{"formula": "KNa₂PO₃S", "sg": "Cm, No. 8", "case": "V_{O}[0] (site 2 of 2), supercell size: 32 atoms", "xc": "HSE06", "computed maximum gap around the Fermi energy [eV]": 4.173, "computed energy separation between the highest filled and lowest empty states [eV]": 4.173}